HfPtSSe$_{3}$ [Pm] / PBE+D3(BJ) / a 5.763 angstrom / b-axis length 3.682 angstrom / lattice constant c 6.043 angstrom / ρ 8.323 g/cm³ / mean NN distance 2.496 angstrom / conventional unit-cell parameter β 90.87 deg
Al$_{3}$P$_{2}$As(100) surface [I-4m2], 3.9 Å thick / GGA-PBEsol / E$_{vac}$ − E$_{CBM}$ 3.80 eV